First-principles data

We ran DD-PBE0 on HSE06 geometries on Sr on Zr's site in monoclinic ZrO2 (P21/c) (charge -1, spin 1/2, about C1 symmetry, nucleus: Zr with 7 O at 2.05 to 2.25 Å, 3.14 Å from the atom with the most spin) (remark: this charge is never the stable one; the isotropic part is numerically unsure by about 3 MHz; the isotropic part lacks core polarization) and found that its a_iso(⁹¹Zr) is 3.95 MHz.

When an In atom (with a share of the trapped electrons; neighbours O at 2.12, 2.13, 2.27 and 2.38 Å; nearest metal Ga at 2.76 Å; 1.62 Å from the defect) at an O vacancy (charge 0; the missing O was bonded to 2 In and 1 Ga; nearest metals In at 1.6 Å, Ga at 1.7 Å, In at 2.2 Å, In at 3.1 Å and Zn at 3.5 Å) in amorphous In-Ga-Zn-O (In:Ga:Zn = 3:1:1) is calculated with LAK ΔSCF on r2SCAN geometries (remark: not checked against measurements; a learned potential made the glass), the ΔEB(In 3d) with respect to the pristine-film In average is -0.18 eV.

We ran binary-encounter-Bethe (BEB) theory on G0W0 levels//ωB97X-D3(BJ) on gaseous TaF4(NCO) (name: tetrafluoro(isocyanato)tantalum) (remark: not checked against measurements) and found that its k_ion (Maxwellian electrons, kBT = 2 eV) is 5.3e-17 m³/s, its k_ion (Maxwellian electrons, kBT = 3 eV) is 7.5e-16 m³/s, its k_ion (Maxwellian electrons, kBT = 5 eV) is 7.7e-15 m³/s and its k_ion (Maxwellian electrons, kBT = 10 eV) is 5.7e-14 m³/s.

We ran PBEsol on r2SCAN geometries on vacancy-mediated Os diffusion in Ti3SiC2 (No. 194) (replacing silicon, with a silicon-site vacancy as its partner) (remark: not checked against measurements; activation energies built on it missed their lab check) and found that its migration energy in the (001) plane is 0.81 eV and its peak energy of the highest impurity–vacancy exchange step, measured from the most strongly bound impurity–vacancy pair is 0.57 eV.

We ran one-shot HSE06 on r2SCAN+rVV10 orbitals and geometries on a (100) slab in vacuum with 7 cation layers cleaved from bulk rock-salt MgO (space group Fm-3m) (3×3 cell, bare, 1 Be_Mg per 79 Å² cell, dopants in the outermost cation layer) (remark: not checked against measurements; the k-mesh can miss a band edge) and found that its IE (dopant-side face) is 6.03 eV, its ionization energy I of the face farther from the dopants is 5.76 eV, its depth of the conduction band minimum below the vacuum level of the face near the dopants is 1.41 eV, its EEA at the face opposite the dopant side is 1.14 eV and its calculated bandgap energy (counting any surface states) is 4.6 eV.

We ran r2SCAN meta-GGA on an In atom (bonded to 6 O; 3.93 Å from the defect) at interstitial H (charge -1; as a hydroxyl; nearest metals Ga at 2.5 Å, Ga at 2.5 Å, Ga at 2.8 Å, In at 2.8 Å and In at 3.0 Å) in amorphous In-Ga-Zn-O (In:Ga:Zn = 1:2:1) (remark: such values missed their lab check, which had only other elements; a learned potential made the glass; it may ionize in a larger cell; metals trap two of the electrons, and in HSE06 such forms are almost never as stable as charge +1; includes a lasting rearrangement of the glass) and found that its C_Q(¹¹⁵In) is -195 MHz and its quadrupolar asymmetry is 0.32.

We ran DD-r2SCAN on a vacancy of Ti in anatase TiO2 (I41/amd) (net spin 1 μB at charge -1 and 0 μB at charge -2, in a metastable form at charge -2) (remark: one charge is never the lowest (negative U)) and found that its double acceptor level (−1/−2) above Ev is 2.46 eV and its double acceptor level (−1/−2) below Ec is 1.51 eV.

When a Zn atom (neighbours O at 1.96, 1.98, 2.14 and 2.37 Å; H at 1.61 Å; nearest metal Ga at 2.65 Å; 1.61 Å from the defect) at an O vacancy holding one H (charge -1; as H on metal; the missing O was bonded to 2 In, 1 Ga and 1 Zn; nearest metals In at 1.8 Å, In at 2.2 Å, Ga at 2.4 Å, Zn at 2.8 Å and Zn at 3.4 Å) in amorphous In-Ga-Zn-O (In:Ga:Zn = 2:1:3) is calculated with HSE06 on r2SCAN geometries (remark: such values missed their lab check; a learned potential made the glass; it may ionize in a larger cell; metals trap two of the electrons, and in HSE06 such forms are almost never as stable as charge +1; includes a lasting rearrangement of the glass), the ⁶⁷Zn C_Q is 34.8 MHz and the quadrupolar asymmetry is 0.16.

We ran r2SCAN+rVV10 on antipolar orthorhombic (Pbca) ZrO2 where Sr occupies 3.12% of the cation sites and the O sublattice has 1.56% compensating and 3.12% uncompensated vacancies (fully relaxed, single Zr31SrO61 SQS) (remark: not checked against measurements) and found that its E − E_Pca2_1 is -12.4 meV per formula unit.

When an atomic Cl adsorbate on the (111)-oriented surface of Rh (No. 225) (Cl adsorbed in a threefold fcc hollow at the close-packed B step (triangular microfacet), coordinated to 2 edge and 1 terrace Rh, one adsorbate every 8.0 Å along the step, unreconstructed stepped (332) with 12.3 Å wide terraces) is calculated with GGA-PBEsol (remark: converged only to about 0.04 eV), the change in work function (Φ − Φ_clean) is 0.01 eV.

We ran LAK on r2SCAN geometries on a Ga atom (bonded to 4 O; 3.01 Å from the defect) at an O vacancy holding one H (charge +1; as H on metal; the missing O was bonded to 3 Ga; nearest metals Ga at 1.7 Å, Ga at 2.1 Å, Ga at 2.3 Å, Ga at 3.3 Å and Ga at 3.3 Å) in amorphous Ga2O3 (a-Ga2O3) (remark: such values missed their lab check; a learned potential made the glass) and found that its ⁷¹Ga NMR quadrupolar coupling parameter C_Q is -15.0 MHz.

When a Ga atom (bonded to 4 O; 3.16 Å from the defect) at interstitial H (charge -1; as H on metal; nearest metals Zn at 1.7 Å, Zn at 1.8 Å, Ga at 3.0 Å, Ga at 3.1 Å and Ga at 3.1 Å) in amorphous Ga-Zn mixed oxide with a molar Ga-to-Zn ratio of 1:1 is calculated with HSE06 on r2SCAN geometries (remark: such values missed their lab check; a learned potential made the glass; usually not the lowest form at this charge), the ⁷¹Ga NMR quadrupolar coupling parameter C_Q is -7.1 MHz.

When gaseous CoCp(CO)(CNMe)⁺ (doublet, cation of: carbonyl(cyclopentadienyl)(methyl isocyanide)cobalt) is calculated with ωB97X-D3(BJ), the E_ZPE is 3.887 eV.

We ran r2SCAN with semicore states on an O atom (bonded to 1 In and 3 Zn at 1.94 to 2.24 Å) in amorphous In-Zn mixed oxide with a molar In-to-Zn ratio of 2:1 (sample 4, generated by quenching, no defect introduced) (remark: such values missed their lab check; a learned potential made the glass; the sign means little, as η is near 1) and found that its ¹⁷O QCC (C_Q) is -2.29 MHz.

When the reaction Ti(N(CH3)2)2(Cp)* → Ti(N(CH3)2)(Cp)* + N(CH3)2* on Si/Ti-terminated C54-TiSi2(131) (axes a < b < c) is calculated with harmonic transition-state theory on rev-vdW-DF2 (remark: this method missed its lab check on barriers; no saddle was found on the path), the log₁₀ of the forward rate constant kf (s⁻¹) at 200 °C is 13.0, the log₁₀ of the forward rate constant kf (s⁻¹) at 300 °C is 13.1, the log₁₀ of the forward rate constant kf (s⁻¹) at 400 °C is 13.1 and the log10(k_rev/s⁻¹) at 300 °C, per site at unit coverages is 5.9.

When aqueous-phase [Ce(C5H8NO2)(H2O)7]2+ (tricapped trigonal prismatic, doublet, ligand bound by 1 amine N and 1 carboxyl O; ligand, in any protonation state: L-prolinate) is calculated with B3LYP-D4/C-PCM with no outer waters, the d(Ce–O_carboxyl) is 2.436 Å, the Ce–N(amine) bond length is 2.650 Å, the shortest Ce–O(aqua) bond length is 2.623 Å and the largest Ce–Ow bond distance is 2.651 Å.

We ran HSE06 hybrid DFT on a Ga atom (bonded to 3 N at 2.01 to 2.03 Å; 1.8 Å from the defect's centre; 5.8 Å into the Al0.25Ga0.75N from the interface at the metal face (0001) of Al0.25Ga0.75N) at an N vacancy (charge 0; spin moment 1 μB; 5.8 Å into the Al0.25Ga0.75N from the interface at the N face (000-1) of Al0.25Ga0.75N) in a stack of Si3N4 on polar Al0.25Ga0.75N surfaces (remark: one small model of the interface) and found that its IAO-derived net atomic charge q(Ga) in the ground state is 0.48 e.

We ran HSE06 on r2SCAN geometries on a Ga atom (bonded to 4 O; 3.55 Å from the defect) at an O vacancy holding one H (charge -1; as H on metal; the missing O was bonded to 2 Ga and 1 Zn; nearest metals Ga at 1.5 Å, Ga at 1.5 Å, Zn at 2.0 Å, Zn at 3.8 Å and In at 3.8 Å) in amorphous InGaZnO4 (remark: such values missed their lab check; a learned potential made the glass; metals trap two of the electrons, and in HSE06 such forms are almost never as stable as charge +1) and found that its ⁷¹Ga NMR quadrupolar coupling parameter C_Q is 11.8 MHz.

We ran r2SCAN+rVV10 on the etch step (*O)3SiBr + HCl(g) → (*O)2SiBrCl + *OH (HCl breaking the Si-O back bond) on α-cristobalite SiO2(101) with 4.9 single silanols per nm² (1.63 nm² cell) (remark: not checked against measurements) and found that its energy of adsorption before reaction (negative = favourable) is -0.46 eV.

We ran TASK on r2SCAN+rVV10 geometries on a shorted Pt(111)/w-Al0.67Sc0.33N(0001)/Pd(111) stack, listed bottom/film/top (8 cation planes thick, ordered alloy with zigzag chains of the rarer cation, fcc Pt and fcc Pd strained to fit the film, abrupt single-domain model) (remark: not checked against measurements) and found that its Δ[(φn,top + φn,bottom)/2] between polarization states (up − down) is -0.33 eV.

We ran ωB97M-V//ωB97X-D3(BJ) on the gas-phase dissociation Cr(CO)4(PMe3)⁻ → Cr(CO)4⁻ + PMe3 (remark: not checked against measurements) and found that its D(0 K) is 1.65 eV.

When a Ca dopant on a B site (Ca_B) in zinc-blende BP is calculated with G₀W₀@r2SCAN + r2SCAN relaxation energies (remark: not converged with the cell's size; not checked against measurements), the donor level (+1/0) above Ev is 1.02 eV and the acceptor level (0/−1) above Ev is 1.61 eV.

When interstitial H in amorphous In-Ga-Zn-O with an In:Ga:Zn atomic ratio of 2:3:1 is calculated with r2SCAN meta-GGA (remark: a learned potential made the glass; not checked against measurements; in r2SCAN it would probably ionise first at some sites), the site-to-site variation (standard deviation) of the lowest single-step migration energy, H moving among metals at charge -1 is 0.31 eV.

When Si-O scission by HF(aq) + H3O⁺(aq) in Si(OH)3-OTi(OH)3 (Ti silicate cluster) (associative route in 1 M pre-associated etchant with 3 extra explicit solvent waters) is calculated with ωB97M-V/C-PCM//B3LYP-D4 (remark: this method missed its lab check; the metal has fewer neighbors than in many solids, so may react far more easily than its film; the metal may hold too few waters; forms with a further bridge, which can be much lower, were left out), the Gibbs free energy barrier at 25 °C (largest rise from the reactants or any preceding minimum) is 25.9 kJ/mol and the per-bond log10 TST rate (rate in s⁻¹) for 1 M preassociated etchant at T = 25 °C is 8.3.